First-principles data

According to r²SCAN+U, monoclinic Co<sub>2</sub>Na<sub>2</sub>K<sub>3</sub>F<sub>12</sub> (Cm, no. 8) (remark: the magnetic order is undecided) has a largest atomic moment of 3.14 μB, a magnetisation of 0.21 T and a lead of parallel spins over the best other order of 0.0 meV per magnetic atom.

According to r²SCAN+rVV10, cubic Ni<sub>8</sub>Mn<sub>15</sub>Si<sub>6</sub> (Fm-3m, no. 225) (remark: the magnetic order is undecided) has a largest atomic moment of 3.92 μB, a magnetisation of 1.53 T and a size of the spin polarisation at Fermi level of 4 %.

At the r2SCAN meta-GGA level, hexagonal Mn<sub>3</sub>ReTi<sub>2</sub> (P6<sub>3</sub>/mmc, no. 194) shows a largest atomic moment of 2.45 μB, a magnetisation of 0.00 T, a size of the spin polarisation at Fermi level of 0.0 % and a lead of parallel spins over the best other order of -56.6 meV per magnetic atom.

At the DFT (PBE) level, GdS (Fm-3m) shows a largest atomic moment of 6.84 μB, a magnetisation of 0.00 T, a size of the spin polarisation at Fermi level of 0.0 % and a lead of parallel spins over the best other order of -35 meV per magnetic atom.

At the r2SCAN meta-GGA level, orthorhombic CrKPO<sub>4</sub> (Pmn2<sub>1</sub>, no. 31) (remark: the magnetic order is undecided) shows a largest atomic moment of 3.10 μB, a magnetisation of 0.44 T and a lead of parallel spins over the best other order of 0.0 meV per magnetic atom.

At the r²SCAN+rVV10 level, trigonal Eu<sub>2</sub>TeI<sub>2</sub> (P-3m1, no. 164) shows a largest atomic moment of 6.91 μB, a magnetisation of 0.82 T and a lead of parallel spins over the best other order of 0.0 meV per magnetic atom.

At the r²SCAN+U level, tetragonal SnCo<sub>4</sub>BaO<sub>7</sub> (I-4, no. 82) shows a largest atomic moment of 2.39 μB, a magnetisation of 0.00 T and a lead of parallel spins over the best other order of -79 meV per magnetic atom.

According to r²SCAN+U, triclinic VCuF<sub>8</sub> (P-1, no. 2) has a largest atomic moment of 1.03 μB and a magnetisation of 0.18 T.